Simulation summary

With scalar-relativistic r2SCAN, we obtain for an isolated pair of neutral Ar and Ge atoms (lowest electronic state found, relative to the separate atoms) (remark: not checked against measurements) an interaction energy (0.2 Å apart) of 10732.1 eV, an interaction energy (0.25 Å apart) of 6582.9 eV, an interaction energy (0.3 Å apart) of 4251.2 eV, an interaction energy (0.35 Å apart) of 2892.2 eV, an interaction energy (0.4 Å apart) of 2062.3 eV and an interaction energy (0.45 Å apart) of 1520.8 eV.
Calculations on the reaction SiMe2(nBu)(NMe2) → C8H20NSi* + H* (by C-H scission, on the surface's metal atoms; SiMe2(nBu)(NMe2) = butyl(dimethylamino)dimethylsilane) on bare TiN(100) (1.16 nm² cell) with r2SCAN+rVV10 (remark: crowded by its periodic images) yield a Bader charge of the reacting Ti atom at the transition state of 1.84 e, a Bader charge of the reacting C atom at the transition state of -1.11 e and a Bader charge of the reacting H atom at the transition state of -0.20 e.